DFT results

SG4 gives the (001) surface of ZrCoSi [Pnma] (7.0-Å-thick slab) a work function of 3.34 eV.
PBEsol gives the (101̄0) surface of dimagnesium silicide (Mg₂Si) [P6̄2m] (12.2-Å-thick slab) a work function of 3.66 eV.
PBEsol gives AuSnInSe3 [Cmcm] a shear modulus (Hill average) of 18.40 GPa, a Young's modulus (Hill average) of 48.04 GPa, a Poisson's ratio (Hill average) of 0.306, a longitudinal speed of sound in a polycrystal of 2.975 km/s, a transverse speed of sound in a polycrystal of 1.573 km/s and an elastic Debye temperature of 179.4 K.
PBEsol gives the (100) surface of YCoSi [P4/nmm] (9.8-Å-thick slab) a work function of 3.45 eV.
r²SCAN gives the point defect Sn_{Ga} (site 1 of 2) in SrGa₄O₇ [C2/c] (substituted fraction x = 1/8) a lattice constant a of 13.80 Å, a lattice constant b of 9.478 Å, a lattice constant c of 5.732 Å, a mean distance from the doped site to its 4 nearest neighbours of 2.070 Å and a change in volume per atom of 3.509 %.
r²SCAN gives the (010) surface of Y₄AlCl₅ [C2/m] (3.7-Å-thick slab) a computed band gap of 0.26 eV.
HSE06 predicts that the point defect Sn_{Al} (site 3 of 7) in Al₇P₂AsSb₄ [R3m] (substituted fraction x = 1/28) (remark: doubtful) has a computed widest gap near the Fermi level of 0.909 eV.
PET-OMat-S (machine-learned potential) predicts that W₂MoCrC₃N [P1] has a shear modulus (Hill average) of 231.7 GPa, a Young's modulus (Hill average) of 569.2 GPa, a highest zone-centre vibration of the computed cell of 713.0 cm⁻¹, an energy of mixing from W2MoCrN4 and W2MoCrC4 in the P-62m structure of -29.20 meV/atom, a Poisson's ratio (Hill average) of 0.228 and a longitudinal speed of sound in a polycrystal of 7.466 km/s.
PBEsol predicts that the (101̄0) surface of Y₃Pt₂AuZn₃ [P6̄2m] (12.6-Å-thick slab) has a surface energy of 1.63 J/m2.
PET-MAD-S 1.6 (machine-learned potential) gives the neutral point defect V_{Ga} (site 3 of 3) in MgLa₂Au₃Ga₄ [P4̄m2] (30-atom host supercell, chemical potentials taken from the elemental phases) a defect formation energy of 1.33 eV.
HSE12s gives the (100) surface of Rh2Pt [Pnma] (8.1 Å film) a computed band gap of 0.00 eV.
LDA gives the (110) surface of Ti₂CrIr [Fm3̄m] (8.6-Å-thick slab) (remark: doubtful: it includes the strain energy of another functional's geometry) a surface energy of 3.03 J/m2.
HSE06 gives Cu substituting for Pd in delafossite PdCoO2 [R-3m] (1 in 7) (remark: doubtful: the average over energy may be far from the value at the Fermi level itself, and can even change the other way) a density of states within about 0.4 eV of the Fermi level of 0.066 states/eV per atom.
r2SCAN+D4 gives the (010) surface of AgBi₂O₃F [P2₁/m] (5.3-Å-thick slab) a surface energy of 0.60 J/m2.
When bulk PbO2 (β, P42/mnm) is measured, the optical gap is 1.7 eV. PBEsol gives the (110) surface of pyrite-type plumbic oxide [Pa3̄] (5.7-Å-thick slab) (remark: doubtful: the gap is so narrow that the bands may be crossed or inverted) a computed band gap of 0.14 eV.
r²SCAN gives BeZn₃S₄ [P4̄3m] a mean electron mass of 0.25 m_e.
HSE06 predicts that the point defect Cu_{Co} in SrVCoP₂ [I4̄m2] (substituted fraction x = 1/5) has a density of states within about 0.4 eV of the Fermi level of 0.244 states/eV per atom, a spin polarisation near the Fermi level of 44.58 %, a net spin moment of the cell of 13.98 μB and a largest spin moment on one atom of 1.729 μB.
r²SCAN gives the (110) surface of Ta3MnRu2 [P4/mmm] (4.3 Å film) a mean distance to the nearest neighbour of 2.527 Å, a distance between the film's outermost nuclei of 2.166 Å and a shortest distance between two atoms of 2.458 Å.
r²SCAN gives the (100) surface of YScGa [P4/nmm] (10.6 Å film) a surface energy of 1.30 J/m2.
r²SCAN gives the point defect Nb_{Lu} (site 2 of 2) in X1-lutetium monosilicate (substituted fraction x = 1/8) a net spin moment of the cell of 2 μB.
r²SCAN predicts that a neutral Ni vacancy in Na2NiO2 [Cmc21] (30-atom cell) has a computed widest gap near the Fermi level of 1.007 eV and a computed gap between filled and empty levels of 0.000 eV.
Measurements on Ti2N (P42/mnm) find a = 4.946, c = 3.03 Å (β, TiO2 type). r²SCAN gives ε-Ti2N [P42/mnm] a lattice constant a of 4.943 Å and a lattice constant c of 3.028 Å.
MACE-MPA-0+D3(BJ) (machine-learned potential) predicts that Ga₆Te₅Se [Cm] has a bulk modulus of 29 GPa.
WC gives a film with its surfaces parallel to the (101̄1) planes of Ni₂AuIn₄ (roughly 7 angstroms thick, using the ordered phase's crystallographic axes) a work function of 3.96 eV.